According to CCSD(T)//ωB97X-D3(BJ), the LaCl<sub>3</sub>⁻ + NH<sub>3</sub> channel of dissociative attachment to LaCl<sub>3</sub>(NH<sub>3</sub>) in the gas phase (remark: not checked against measurements) has a thermodynamic threshold (T = 0 K) of -0.26 eV.

According to ωB97X-D3(BJ), gaseous ZnH(vinyl)⁺ (doublet, cation of: hydrido(vinyl)zinc) has a Zn–H distance (center to ligand) of 1.515 angstrom, a Zn–C distance (center to ligand) of 2.057 angstrom and a C–Zn–H valence angle of 179 degrees.

According to rev-vdW-DF2, cyclo[CH2CH2CH2CHCH] adsorbed on Ru(10-15) (remark: this method missed its lab check) has an adsorption energy E<sub>ads</sub> (negative = bound) of -1.97 eV and a reaction energy of formation from gaseous CH<sub>4</sub> and gaseous H<sub>2</sub> of 2.84 eV.

At the DFT-HSE06 level, the vacancy-N pair (V<sub>Y</sub>–N<sub>O</sub>) in cubic Y<sub>2</sub>O<sub>3</sub> (Ia-3, #206) (most favourable atomic arrangement for each defect charge) (remark: not checked against measurements) shows a (+1/+2) CTL above the VBM of 2.19 eV, a pressure coefficient of the (+2/+1) transition level relative to the valence band maximum of -22 meV/GPa and a pressure coefficient of the (+2/+1) transition level relative to the conduction band, as depth below the CBM of 51 meV/GPa.

At the PBE0-D3(BJ)//ωB97X-D3(BJ) level, the gas-phase dissociative ionization e⁻ + SnMe3Cl → SnMe3 + Cl⁺ + 2 e⁻ (remark: not checked against measurements) shows a thermodynamic threshold (T = 0 K) of 17.20 eV.

At the HSE06 at r²SCAN's lattice level, the Y-N pair (Y<sub>Ti</sub>–N<sub>O</sub>) in anatase TiO<sub>2</sub> (charge +1, C1 symmetry, local vibrational mode: the only one, mainly a stretch of O-N) (remark: its lab check passed, but had no case like this) shows a harmonic vibrational wavenumber of 1209 cm⁻¹.

According to DFT-r2SCAN, LiGa (Fd-3m) (r2SCAN structure) has a resistivity–mean free path product, constant-λ approximation of 78.9 ×10⁻¹⁶ Ω m².

At the HISS level, C in an interstitial position in wurtzite AlN (total spin moment of 1 μB in the -1 charge state and 0 μB in the -2 charge state, with a metastable structure in the -2 charge state) (remark: such values missed their lab check) shows a relaxation energy in charge state -1, from the equilibrium geometry of charge state -2 of 1.11 eV, a Huang–Rhys factor on the q = -1 potential energy surface, starting from the q = -2 structure of 30, an effective harmonic phonon energy of the q = -1 potential energy curve in the -1/-2 configuration coordinate diagram of 32 meV, a relaxation energy in charge state -2, from the equilibrium geometry of charge state -1 of 1.19 eV, a Huang–Rhys factor on the q = -2 potential energy surface, starting from the q = -1 structure of 18 and an effective harmonic phonon energy of the q = -2 potential energy curve in the -1/-2 configuration coordinate diagram of 59 meV.

At the DFT-HSE06 level, Sn on the Ga site in beta-Ga<sub>2</sub>O<sub>3</sub> (C2/m, #12) (most favourable atomic arrangement for each defect charge) (remark: not checked against measurements) shows a P<sub>min</sub> (q = +1, E<sub>F</sub> at VBM), lowest principal value of the elastic dipole tensor P<sub>ij</sub> (P > 0 for expansion) of 5.8 eV, an intermediate principal value of the elastic dipole tensor (positive = expansive) for charge state +1, Fermi level at the VBM of 7.4 eV and a maximum principal elastic dipole, charge +1, E<sub>F</sub> − E<sub>VBM</sub> = 0 (positive for expansion) of 8.2 eV.

According to r²SCAN ΔSCF on r²SCAN+rVV10 geometries, a C atom (bonded to H and 2 C; one of 4 alike) of intact adsorbed benzotriazole on bare, unpassivated (001) surface of the C54 polymorph of TiSi<sub>2</sub> (adsorbed at an areal density of 0.64/nm²) (remark: its lab check passed, but had no case like this; the thin slab distorts; the surface is metastable, as it has a lower form) has a C 1s core-level binding energy relative to E<sub>F</sub> (calibrated against one experimental peak) of 284.84 eV.

According to r²SCAN ΔSCF on r²SCAN+rVV10 geometries, a Hf atom (bonded to 4 O, and to O of the surface) of intact adsorbed Hf(OiPr)4 on hydroxyl-terminated α-Al<sub>2</sub>O<sub>3</sub>(0001) at a bridging OH coverage of 15.3 nm⁻² (adsorbed at an areal density of 0.73/nm²) (remark: not checked against measurements; less sure for a transition metal in a compound) has a core-level Hf 4f7/2 binding-energy shift (relative to Hf bonded to 4 O in gaseous Hf(OiPr)4) of -0.48 eV, an initial-state part of the Hf 4f7/2 shift (relative to Hf bonded to 4 O in gaseous Hf(OiPr)4) of 0.34 eV and a final-state (screening) part of the Hf 4f7/2 shift (relative to Hf bonded to 4 O in gaseous Hf(OiPr)4) of -0.82 eV.

According to PBE0-D3(BJ)//ωB97X-D3(BJ), the gas-phase dissociation YMeCl2 → YMeCl + Cl (remark: not checked against measurements) has a bond dissociation energy at 0 K of 5.25 eV.

At the DFT-HSE06 level, Si on the Hf site in HfZrO<sub>4</sub> (Pc, #7) (polar orthorhombic phase, Hf and Zr in alternate (001) planes, charge -1, spin 1/2, about C1 symmetry, nucleus: Si with 3 O at 1.67 to 1.70 Å, part of the defect and with the most spin) shows a local spin population from Voronoi analysis of 0.602 electrons, an atomic s spin population ρ<sub>s</sub> (PAW sphere) of 0.182 electrons, a spin-up minus spin-down p occupation in the atom's PAW sphere of 0.170 electrons and an integrated d spin density inside the atomic PAW sphere of 0.007 electrons.

At the HSE06-D3(BJ)//r²SCAN+rVV10 with a CCSD(T) cluster correction level, the etch step (*Ge)2(*GeH)GeH + H2O(g) + H2O(g) → (*Ge)2(*GeH)Ge(OH) + H2(g) + H2O(g) (H2O replacing H, with a second H2O as the proton's relay) on H-terminated Ge(100)-(2×1) (one H per dimer atom) (supercell cross-section 1.28 nm²) (remark: not checked against measurements) shows a ΔE<sub>ads</sub> of the co-adsorbed reactant pair (negative if favorable) of -0.59 eV, an energy of the separated products relative to the separated reactants of 0.09 eV, an energy of the adsorbed products relative to the separated reactants of -0.44 eV and a combined desorption energy of the two volatile products of 0.53 eV.

At the DFT-r2SCAN level, an O atom (bonded to 2 In and 2 Zn; 2.39 Å from the defect) at interstitial H (charge -1; as H on metal; nearest metals In at 1.8 Å, In at 2.1 Å, Zn at 2.3 Å, In at 3.2 Å and In at 3.3 Å) in amorphous indium gallium zinc oxide with an atomic ratio of In:Ga:Zn = 5:1:3 (remark: such values missed their lab check; a learned potential made the glass; usually not the lowest form at this charge; includes a lasting rearrangement of the glass) shows a ¹⁷O quadrupole coupling C_Q (eQV_zz/h) of 1.98 MHz and an EFG asymmetry parameter η of 0.58.

At the r²SCAN + Landauer transport level, the fcc Cu(111) / Al-terminated Cmmm Al2Ti(001) junction (listed bottom to top, common cell with 18:4 surface unit cells, peak strain 2.5%, successive crystals' close-packed directions rotated 2°) (remark: this method missed its lab check on sharp joins of pure metals; an idealized interface) shows a specific resistance of 4.35 fΩ m², a mean electron reflectance for upward incidence from the lower Cu of 85.8 %, an average electron reflection probability on incidence from the upper Al<sub>2</sub>Ti of 53.0 % and a Landauer conductance per unit area of 0.1593 ×10¹⁵ S/m².

According to DFT-r2SCAN, a Ga atom (bonded to 4 O; 3.25 Å from the defect) at interstitial H (charge -1; as H on metal; nearest metals Ga at 1.8 Å, In at 2.0 Å, Ga at 2.8 Å, Ga at 3.0 Å and Ga at 3.2 Å) in amorphous indium gallium zinc oxide with an atomic ratio of In:Ga:Zn = 2:3:1 (remark: such values missed their lab check; a learned potential made the glass; usually not the lowest form at this charge) has a quadrupole interaction constant C_Q of the ⁷¹Ga nucleus of -11.6 MHz and an EFG asymmetry parameter η of 0.51.

At the transition-state theory on HSE06-D3(BJ)//r²SCAN+rVV10 level, the reaction C4H10O3P* + H2O → BuPO3H2 + OH* at a full inhibitor layer of butylphosphonic acid (bound by BuPO3H2 + OH* → PC4H10O3* + H2O; 3.3 per nm²) on a-HfO<sub>2</sub> (6.7 OH/nm²) (in-plane cell area 1.19 nm², pressure of the gas 10 Pa) (remark: r2SCAN+rVV10 missed its lab check on layers' densities and losses; one patch of a glass that a learned potential made; the saddle may be that of another motion) shows a log10 of the reverse rate constant in s⁻¹ at 250 °C of 11.5 and a log10 of the reaction probability at 250 °C of -17.7.

At the r²SCAN+rVV10 level, the band of the Si-O stretch of OH bonded to Si (mixed with the torsion of OH bonded to Si; motion of the slab's own bonds; 2 modes per cell) at the reacting site after the step O-H* + Hf(NEtMe)4 → O-Hf(NEtMe)3* + HNEtMe on α-cristobalite SiO2(101) with 4.9 single silanols per nm² (1.6 nm² cell) (remark: not checked against measurements; the product may have lower forms) shows an infrared intensity I<sub>⊥</sub> (per cell, field perpendicular to the surface plane) of 61 km/mol.

According to CCSD(T)//ωB97X-D3(BJ), Br⁻ formation from gaseous SiBr<sub>2</sub>I<sub>2</sub> by electron-induced ion-pair dissociation, leaving SiBrI<sub>2</sub>⁺ (remark: not checked against measurements) has a thermodynamic threshold (T = 0 K) of 7.66 eV.

According to r²SCAN+rVV10, ZrO<sub>2</sub> in the tetragonal P42/nmc structure with Tm replacing 18.8% of the cations, charge-balanced by vacancies on 4.69% of the O sites (σ = 0, single SQS configuration, Zr<sub>26</sub>Tm<sub>6</sub>O<sub>61</sub>) (remark: not checked against measurements; nearer to cubic than to tetragonal) has a Hill bulk modulus, B<sub>H</sub> of 184 GPa and a Hill-averaged shear modulus of 69 GPa.

According to DFT-r2SCAN, Cu at the coincidence interface of Ru(0001) with Ta-terminated WC-type TaN(0001) (one solute atom per 1.01 nm², matched at 16:13 surface cells, rotated by 13.9°, TaN strained by 2.2% and 2.2%) (remark: not checked against measurements; an idealized interface, with no sites tried inside the TaN; the host has moments that may be an artifact; the conductor would break within itself first) has an E<sub>seg</sub>,FS (solute, bulk Ru substitutional site to Ru fracture surface, negative if bound) of -0.84 eV.

According to ωB97M-V//ωB97X-D3(BJ), gaseous AlH(OSiH3)⁻ (anion of: hydrido(siloxo)aluminium) has a ground-state spin multiplicity (2S + 1) of 1.

According to DFT-r2SCAN, B substituting for C at an a-type threading edge dislocation (TED) in SiC (P6<sub>3</sub>mc, #186) (4H, Burgers vector b = 1/3⟨11-20⟩, dislocation line ∥ [0001], (1-100) glide plane, most stable core found, one defect every 10.1 Å along the dislocation) has a nearest-neighbour distance of B in the bulk, charge state -1 of 1.91 angstrom and a net charge on the boron atom from Löwdin population analysis, for the bulk defect with total charge -1 of -1.15 e.